Simulation summary

At the r2SCAN+rVV10 level, ScSe2Br2 (space group P-1) shows an energy of formation of -1.28 eV per atom.

According to r²SCAN, VRh6Pd (space group P4/mmm) has an energy of formation of -0.19 eV per atom.

According to r2SCAN+rVV10, C17H14FIO2S (space group P-1) has an energy of formation of -0.14 eV per atom.

According to r2SCAN+rVV10, MnN2Se2 (space group C2/m) has an energy of formation of -0.41 eV per atom.

In experiments on CuSe2 (phase not stated), the formation enthalpy is -41.2 kJ/mol (298 K). According to r²SCAN, copper diselenide (CuSe2) (space group P63/mmc) has an energy of formation of -0.11 eV per atom.

At the r²SCAN level, Co2Ni8Pd (space group C2/m) shows an energy of formation of 0.01 eV per atom.

At the r²SCAN level, Ba2MgGa2 (space group C2/m) shows an energy of formation of -0.38 eV per atom.

At the r²SCAN level, SrPbCdO4 (space group P2/m) shows an energy of formation of -1.72 eV per atom.

At the r²SCAN level, Co3Ge (space group Cmcm) shows an energy of formation of 0.01 eV per atom.

At the r²SCAN level, ZrMnIr (space group Imma) shows an energy of formation of -0.71 eV per atom.

At the r2SCAN+rVV10 level, C4H7ONICl (space group P-1) shows an energy of formation of -0.30 eV per atom.

According to r2SCAN+rVV10, K2Pb2TeS2 (space group C2/m) has an energy of formation of -0.80 eV per atom.